Formula & measured & Method & Remark & Transverse optical phonon frequency at the Γ point [cm^-1] \\
\hline
cubic zinc telluride & zone-centre TO phonon = 22.3 meV (300 K) & HSE06+D3 & - & 190 \\
hexagonal cadmium selenide & zone-centre TO phonon = 166 cm⁻¹ (wurtzite, A1 (E parallel to c)) & r2SCAN+D4 & the highest polar mode's & 168 \\